Calculated properties

K5LiGe2O7 in P21/c
functional: r²SCAN shifted to the HSE06 gap
refractive index in the long-wavelength limit: 1.62
optical dielectric constant: 2.62
n at 589 nm: 1.64
double refraction at long wavelengths: 0.015
birefringence (λ = 589 nm): 0.016
V-number: 47

BaBiO(AsO4) in P-1
functional: r²SCAN shifted to the HSE06 gap
refractive index in the long-wavelength limit: 1.90
optical dielectric constant: 3.59
n at 589 nm: 1.94
double refraction at long wavelengths: 0.050
birefringence (λ = 589 nm): 0.057
V-number: 31

CoTi3Sn2(PO4)6 in P1
functional: r²SCAN+U shifted to the HSE06 gap
refractive index in the long-wavelength limit: 1.89
optical dielectric constant: 3.56
n at 589 nm: 1.95
double refraction at long wavelengths: 0.031
birefringence (λ = 589 nm): 0.036
V-number: 19

Cs2HgPtCl6 in I4/mmm
functional: r²SCAN+rVV10 shifted to the HSE06 gap
refractive index in the long-wavelength limit: 2.08
optical dielectric constant: 4.31
n at 589 nm: 2.31
double refraction at long wavelengths: 0.353
birefringence (λ = 589 nm): 0.737
energy at which direct absorption first reaches 1 per micrometre: 2.48 eV

KCu2AsS3 in P-1
functional: r²SCAN shifted to the HSE06 gap
refractive index in the long-wavelength limit: 2.67
optical dielectric constant: 7.15
n at 589 nm: 3.06
double refraction at long wavelengths: 0.322
birefringence (λ = 589 nm): 0.539
energy at which direct absorption first reaches 1 per micrometre: 2.24 eV

K2BaUSe4 in P2/m
functional: r²SCAN+rVV10 shifted to the HSE06 gap
refractive index in the long-wavelength limit: 2.11
optical dielectric constant: 4.47
n at 589 nm: 2.22
double refraction at long wavelengths: 0.152
birefringence (λ = 589 nm): 0.197
energy at which direct absorption first reaches 1 per micrometre: 2.66 eV

MgAuO2 in P-1
functional: r²SCAN shifted to the HSE06 gap
refractive index in the long-wavelength limit: 2.35
optical dielectric constant: 5.50
n at 589 nm: 2.52
double refraction at long wavelengths: 0.394
birefringence (λ = 589 nm): 0.595
energy at which direct absorption first reaches 1 per micrometre: 2.35 eV

GdMoO4F in P21/c
functional: r²SCAN shifted to the HSE06 gap
refractive index in the long-wavelength limit: 1.96
optical dielectric constant: 3.85
n at 589 nm: 2.01
double refraction at long wavelengths: 0.061
birefringence (λ = 589 nm): 0.067
V-number: 31